1. glassy InGaZnO₄, O atom (bonded to 1 Ga and 2 Zn; to 1 In, 1 Ga and 2 Zn without the defect; 3.53 Å from the defect) at interstitial H (charge -1; as H on metal; nearest metals In at 1.8 Å, In at 2.0 Å, Ga at 2.7 Å, Zn at 2.7 Å and Zn at 3.0 Å): r²SCAN (remark: such values missed their lab check; a learned potential made the glass; usually not the lowest form at this charge; includes a lasting rearrangement of the glass; the sign means little, as η is near 1) quadrupole coupling C_Q of ¹⁷O 3.47 MHz, field-gradient asymmetry η 0.99
2. 4H-carborundum, Ba replacing C (Ba_C), at the 2b Wyckoff position with 4 Si nearest neighbours, average distance 1.88 Å: r²SCAN (remark: this charge state isn't settled) distance from the Ba atom to its nearest neighbour, Si (charge +4) 2.71 Å, displacement of the Ba atom from the lattice site (charge +4) 0.11 Å, distance from the Ba atom to its nearest neighbour, Si (charge +1) 2.76 Å, displacement of the Ba atom from the lattice site (charge +1) 0.01 Å
3. amorphous SiO₂ surface with an OH density of 4.1 nm⁻², tetrakis(dimethylamido)hafnium adsorbed on a full inhibitor layer of dichlorodimethylsilane (bound by SiMe2Cl2 + H* → SiC2H6Cl* + HCl; 2.8 per nm²), cell footprint 1.45 nm²: ωB97M-V//r2SCAN+rVV10 (remark: not checked against measurements; one patch of a glass that a learned potential made; the slab has a lower form) molecular adsorption energy (negative if bound) -0.76 eV
4. gas-phase reaction PbBr3 → PbBr2 + Br: a collision-limit estimate on CCSD(T)//PBE0-D3(BJ) (remark: not checked against measurements) log10 of an upper bound on the high-pressure rate constant in s⁻¹ (200 °C) 8.5, log10 of an upper bound on the high-pressure rate constant in s⁻¹ (300 °C) 9.9, log10 of an upper bound on the high-pressure rate constant in s⁻¹ (400 °C) 10.8
5. fluorinated ZnO(10-10) in the wurtzite structure, 11.9×10¹⁴ F/cm², reaction Zn(OiPr)* + F* → Zn vacancy + ZnF(OiPr)(g) at a top Zn atom (originally bonded to 4 F and 1 O), simulation cell with a 1.34 nm² cross-section parallel to the surface: rev-vdW-DF2//r2SCAN+rVV10 (remark: not checked against measurements; the surface is metastable, as it has a lower form) desorption energy of the etch product 2.76 eV
6. the reaction CNH2* → CNH* + H* on Al-terminated RuAl(100): optB88-vdW//rev-vdW-DF2 (remark: not checked against measurements) reaction energy (each species adsorbed separately) -0.50 eV
7. scandium monogermanide [Cmcm], r2SCAN-optimized geometry with lattice parameters c < a < b: PBEsol + Boltzmann transport with a constant mean free path (remark: the same calculation in r2SCAN missed its lab check; so anisotropic that a polycrystal's value can lie far from the mean) ordinary weak-field Hall coefficient at 295 K (negative if electron-like) (field along a) -0.651 ×10⁻¹⁰ m³/C, ordinary weak-field Hall coefficient at 295 K (negative if electron-like) (field along b) 1.63 ×10⁻¹⁰ m³/C, ordinary weak-field Hall coefficient at 295 K (negative if electron-like) (field along c) 7.72 ×10⁻¹⁰ m³/C, ordinary weak-field Hall coefficient at 295 K (negative if electron-like) (averaged over directions) 2.90 ×10⁻¹⁰ m³/C
8. clean (0001)-oriented α-Al₂O₃ surface, F atom (bonded to W; one of 4 alike) of intact adsorbed WF6, θ = 0.73 nm⁻²: r2SCAN ΔSCF on r2SCAN+rVV10 geometries (remark: not checked against measurements; partly dissociated, with a bond stretched by over 18%; at best metastable, as a reacted form is lower; a bond of the surface opens) initial-state part of the F 1s shift (relative to F bonded to W in gaseous WF6) -1.57 eV
9. wurtzite GaN [P63mc], Cu on Ga's site, net spin 3 μB at charge +1 and 2 μB at charge 0: HSE06 (remark: such values missed their lab check) relaxation energy (charge +1, from the geometry of charge 0) 0.35 eV, Huang Rhys factor (charge +1, from the geometry of charge 0) 7.6, effective phonon energy (charge +1, along the +1/0 configuration coordinate) 33 meV, relaxation energy (charge 0, from the geometry of charge +1) 0.36 eV, Huang Rhys factor (charge 0, from the geometry of charge +1) 7.8, effective phonon energy (charge 0, along the +1/0 configuration coordinate) 36 meV
10. elemental silicon, complex of an Au substitutional and H in an interstitial position (Au_Si–Hᵢ), total magnetic moment 1 μB for q = +1 and 2 μB for q = 0: DD-r2SCAN (remark: the spin is unsure) mass-weighted displacement ΔQ between the charge states (+1/0) 1.24 amu^½ Å, largest displacement of an atom between the charge states (+1/0) 0.07 Å
11. gaseous TiClI, name: chloroiodotitanium: PBE0-D3(BJ)//ωB97X-D3(BJ) vertical ionization energy 8.20 eV
12. pristine (100) facet of TiN, recoil ejection of Ti from the surface, Ti knocked outward at 0° to the surface normal, starting 0.16 Å below the highest atom, 5 Ti-N bonds to the substrate, 0.71 nm² supercell at 0 K: r²SCAN (remark: not checked against measurements; the free atom's calculated spin isn't the real one's) frozen-atom removal energy (to take neutral Ti far away with every atom frozen) 9.31 eV
13. vanadium disilicide [P6₂22], free-standing (0001) slab, 0.84 nm thick,, 4 ML thick: PBEsol on rescaled r2SCAN geometries (remark: this method missed its lab check on elements' work functions) work function 4.16 eV
14. gaseous pentaethoxoniobium (Nb(OEt)5), O atom (bonded to C and Nb; one of 5 alike), molecule in vacuo: HSE06 ΔSCF on r2SCAN+rVV10 geometries (remark: its lab check passed, but lacked some of these elements) core-level O 1s binding energy (from the vacuum level, calibrated to one measured line) 536.48 eV, core-level O 1s binding-energy shift (relative to O bonded to 2 H in gaseous H2O) -3.42 eV
15. Heusler YAg₂In: RPBE + Boltzmann transport with electron-phonon scattering (remark: the same calculation in r2SCAN missed its lab check) phonon-limited resistivity at 295 K 22.5 μΩ cm, electron mean free path at 295 K, as ρλ over the phonon-limited resistivity 7.29 nm
16. clean (001) surface of C54-type TiSi₂, reaction [C6H6N]* + MoCl5 → Cl* + [C6H6N]MoCl4 at a full inhibitor layer of aniline (bound by aniline → C6H6N* + H*; 4.5 per nm²), cell footprint 1.57 nm²: rev-vdW-DF2//r2SCAN+rVV10 (remark: not checked against measurements; from a constrained structure, not a true saddle; the adsorbed precursor is ionized, so this holds only at about one per cell; the slab has a lower form) activation barrier (from the adsorbed state) 2.05 eV